DFT results

Compound & Functional & r$_{max}$(Al–I), adsorbate-internal bonds [Å] \\
\hline
AlCpI2 adsorbed on Al/Sc-terminated Al3Sc(111) & rev-vdW-DF2 & 2.80 \\